LDA run on Ti8MnWCo2 in #12 finished: formation energy = -0.20 eV/atom
HSE06 run on La2Sc2O4SeS in #38 finished: formation energy = -3.20 eV/atom
PET-OMat-S+D3(BJ) (machine-learned potential) run on HfS2Br2 in C2/m finished: formation energy = -1.41 eV/atom
MS-PBEl run on In4B4P2Sb5As in #42 (remark: doubtful: it includes the strain energy of another functional's geometry) finished: formation energy = 0.25 eV/atom
HSE06 run on Pb7Ga2 in P-31m (remark: doubtful: it includes the strain energy of another functional's geometry) finished: formation energy = 0.06 eV/atom
HSE06 run on MgCd3S2Te2 in #8 finished: formation energy = -0.81 eV/atom
HSE06 run on MnNi3Zn2 in #164 (remark: doubtful: it includes the strain energy of another functional's geometry) finished: formation energy = -0.28 eV/atom
r2SCAN run on TaAg4 in #87 finished: formation energy = 0.41 eV/atom
PBEsol run on Ba4Si2Te5S3 in #1 finished: formation energy = -1.28 eV/atom
PET-MAD-S 1.6 (machine-learned potential) run on WMoC in #29 finished: formation energy = -0.10 eV/atom
HSE06 run on CaNiAgGe in #129 (remark: doubtful: it includes the strain energy of another functional's geometry) finished: formation energy = -0.32 eV/atom
optB86b-vdW run on CoPt3 in #221 (remark: doubtful: it includes the strain energy of another functional's geometry) finished: formation energy = -0.05 eV/atom
r2SCAN+rVV10 run on BiTaO4 in P-1 finished: formation energy = -2.47 eV/atom
PBEsol run on Ca3Cu2Ga9 in Immm finished: formation energy = -0.42 eV/atom
r2SCAN run on La3Ga6SiGe5 in #146 finished: formation energy = -0.48 eV/atom
r2SCAN run on Mo2CoNi2Si4 in Imm2 finished: formation energy = -0.11 eV/atom